Computed values

We ran ωB97M-V//r2SCAN+rVV10 on WCl5/a-SiO2 (dried surface, strained exposed Si, 1.4 free OH nm⁻²) (coverage 0.69 per nm², reacted: its W on 1 O, 1 of its Cl on 1 Si, inserted into a surface bond, and in the surface 1 Si-O bond opened) (remark: the same calculation in r2SCAN+rVV10 missed its lab check; one small patch, and a learned potential made the glass; the surface is metastable, as it has a lower form; other products may be lower) and found that its reactive adsorption energy from the gas (negative if exothermic) is -2.19 eV. When a Ga atom (neighbours O at 1.86, 1.86 and 1.87 Å; H at 1.54 Å; nearest metal Zn at 2.85 Å; 1.54 Å from the defect) at an O vacancy holding one H (charge -1; as H on metal; the missing O was bonded to 2 Ga and 1 Zn; nearest metals Ga at 1.6 Å, Zn at 1.7 Å, Ga at 2.1 Å, Ga at 3.1 Å and Zn at 3.5 Å) in a-InGaZnO4 model prepared by cooling at 3 K/ps is calculated with HSE06 on r2SCAN geometries (remark: such values missed their lab check; a learned potential made the glass; it may ionize in a larger cell; metals trap two of the electrons, and in HSE06 such forms are almost never as stable as charge +1), the ⁷¹Ga quadrupole coupling constant (C_Q) is -22.7 MHz and the asymmetry parameter η of the electric field gradient tensor is 0.54.